Simulation summary

Compound  Space group  System  Method  ΔE vs. the undeformed cell [meV per atom]  ⟨σ_∥⟩ (tension positive) [GPa]
ordered Mg0.4Zn0.6O  No. 44  ε_biax = -1% in the (001) plane  MACE-MPA-0 (machine-learned potential)  0.880  -1.155
LiNaO6V2  No. 15  ε_biax = +1% in the (001) plane  PET-OMat-S (machine-learned potential)  0.372  0.394